Computed values

When SnMgGe<sub>2</sub>N<sub>4</sub> [Cm] (+1.2% biaxial strain parallel to (001)) is calculated with PBEsol, the distance from N to its farthest first-shell neighbor is 2.064 Å and the lattice strain perpendicular to the (001) planes is -0.708 %.